[DFT-PBE] AuAg2Bi2 [Cmce, #64]: density of states N(E) averaged over approximately EF ± 0.2 eV = 0.401 states/eV per atom
[DFT-PBE] La2ScAlO6 [R-3, #148] (remark: doubtful): effective mass of electrons = 1.35 m0
[DFT-PBEsol] Fe2GaSb [P2_1, #4]: net magnetic moment μ = 0.6 μB per atom
[DFT-PBE] Ag2SnBr6 [Fm-3m, #225]: average volume per atom = 32 Å^3/atom
[DFT-PBEsol] Ba3ZrNb2O9 [P4/mmm, #123]: density of states N(E) averaged over approximately EF ± 0.4 eV = 0.178 states/eV per atom
[MACE-MPA-0 (machine-learned potential)] In5Al2P2As5 [R3m, #160]: G_Hill = 24.88 GPa, VRH Young's modulus = 65.70 GPa, elastic tensor component C11 = 101.9 GPa, elastic tensor component C12 = 43.70 GPa, elastic tensor component C13 = 36.60 GPa, elastic tensor component C33 = 111.9 GPa
[DFT (LDA)] NbSi2C3 [P3m1, #156], -2.4% biaxial strain in the (11-20) plane: density of states N(E) averaged over approximately EF ± 0.4 eV = 0.290 states/eV per atom, strain energy = 19.22 meV per atom, half-trace of the in-plane stress tensor (compression negative) = -11.31 GPa
[PBEsol+D3(BJ)-ATM] Ti2CSe2 [I4/mmm, #139], at 6 GPa: average volume per atom = 16 Å^3/atom
[PBE+D3(BJ)] AlBNP [P-6m2, #187], +1.5% biaxial strain in the (0001) plane: strain energy = 11.19 meV per atom, half-trace of the in-plane stress tensor (compression negative) = 8.341 GPa
[DFT-HSE06] MgZn7S6Se2 [P3m1, #156], -3% biaxial strain in the (0001) plane: calculated E_gap = 2.7 eV
[DFT-PBE] ScLuAl2O6 [I-42m, #121]: ΔEf = -3.2 eV atom⁻¹
[DFT-PBEsol] PdInSn [Amm2, #38]: calculated density = 9.070 g/cm3, mean nearest-neighbour distance = 2.835 angstrom, a-axis length = 3.114 angstrom, lattice constant b = 3.247 angstrom, cell parameter along the c axis = 12.31 angstrom, ⟨d⟩ from the Pd site to its 12 NNs = 2.951 angstrom
[DFT-PBEsol] Ni20B6Sn3 [Fm-3m, #225], -3% uniaxial strain along [111]: maximum local spin moment = 0.000 Bohr magnetons
[DFT-r2SCAN] Cd3Pr [R-3m]: net magnetic moment μ = 0.0 μB per atom
[DFT-r2SCAN] HfTa2Ge6 [C222, #21], -1% biaxial strain in the (100) plane: density of states N(E) averaged over approximately EF ± 0.2 eV = 0.235 states/eV per atom, strain energy = 4.323 meV per atom, half-trace of the in-plane stress tensor (compression negative) = -4.142 GPa
[DFT-r2SCAN] CdZn2O3 [P3m1, #156]: ΔEf = -1.5 eV atom⁻¹
[DFT-PBE] SrHfO3 [P4/mbm, #127], -3% biaxial strain in the (110) plane: calculated E_gap = 3.7 eV; vs experiment: unstrained SrHfO3 (cubic perovskite, Pm-3m): band gap 6.1 eV
[PBE+U] Li3InMn2O6 [C2/m, #12]: ΔEf = -2.1 eV atom⁻¹
[SCAN] Nb2Cr2CN [P4mm], -3% uniaxial strain along [100]: calculated E_gap = 0.0 eV
[DFT-PBE] In3Ga [Cmmm, #65], at 2 GPa (remark: doubtful): mean Fermi velocity ⟨vF⟩ = 10.48 10⁵ m/s
[DFT-r2SCAN] Pb3Sn3STe5 [Pmmm, #47]: longest Te bond length in the first coordination shell = 3.273 angstrom
[DFT (LDA)] W3MoO12 [P4/mmm, #123], +1% biaxial strain in the (110) plane: strain energy = 3.516 meV per atom, half-trace of the in-plane stress tensor (compression negative) = 4.391 GPa
[SevenNet-l3i5 (machine-learned potential)] SnTe2O6 [Pa-3, #205]: softest optical mode frequency at q = 0 (negative if unstable) = -40.90 cm-1
[DFT-PBE] Pb2HfSnO6 [P4/mmm, #123]: effective mass of electrons = 0.31 m0